DFT results

triclinic HgAsP (P1, no. 1) by DFT (r2SCAN) -> nearest neighbours (P–P) 2.21 Å, nearest neighbours (As–P) 2.36 Å, nearest neighbours (Hg–P) 2.52 Å, nearest neighbours (Hg–Hg) 2.95 Å
tetragonal Ca2Cu3AgAl4 (P-4m2, no. 115) by DFT (r2SCAN) -> colour CIELAB (L*) 88, colour CIELAB (a*) -2, colour CIELAB (b*) 10, colour CIELAB (C*) 10
orthorhombic Nb2PdIn (Pmma, no. 51) by DFT (r2SCAN) -> field gradient Vzz (Pd) 4.02 ×10²¹ V/m², field gradient's asymmetry (Pd) 0.32, quadrupole coupling size (Pd) 64.2 MHz, highest NQR line (Pd) 18.9 MHz, field gradient Vzz (In) -4.32 ×10²¹ V/m², field gradient's asymmetry (In) 0.96
Sr2V2O7 (C2/m) by DFT (r2SCAN) -> distance to the next valence band 0.12 eV
Sc6TaO12 (R-3) by DFT (r2SCAN) -> states at the Fermi level 0.43 per eV per atom
tetragonal CuAgZn6 (P4/mmm, no. 123) by DFT (r2SCAN) -> permittivity at 633 nm (ε1) -15, permittivity at 633 nm (ε2) 32
triclinic BaZnCo2F8 (P-1, no. 2) by r²SCAN+U -> shear modulus 23.6 GPa, Young's modulus 61.6 GPa, Poisson ratio 0.31, density 4.58 g/cm³, hydrostatic bulk modulus 47.1 GPa, universal anisotropy index 1.5
trigonal Hf(SeO4)2 (P-3m1, no. 164) by r²SCAN+rVV10 -> hole mass (in the ab plane) 5.4 m_e, hole mass (along c) 6.3 m_e
tetragonal Zn5Ga8Al (I-4, no. 82) by DFT (r2SCAN) -> unscreened plasma energy of free electrons 5.18 eV, least unscreened plasma energy over polarisations 5.05 eV, lowest plasmon 13.60 eV, plasmonic quality −ε1/ε2 at 633 nm 0.92, sunlight absorbed by an opaque piece 20 %, daylight through a 10 nm film 8 %
Ru2AlP (P4/mmm) by DFT (r2SCAN) -> unscreened plasma energy of free electrons 5.66 eV, least unscreened plasma energy over polarisations 4.53 eV, lowest plasmon 23.66 eV, sunlight absorbed by an opaque piece 48 %, daylight through a 10 nm film 31 %, width of hyperbolic range 0.00 eV
orthorhombic CsRb2CaCl5 (Immm, no. 71) by DFT (r2SCAN) -> r2SCAN gap without the coupling 5.41 eV
FeAgSb6 (C2/m) by r²SCAN+rVV10 -> states at the Fermi level 0.32 per eV per atom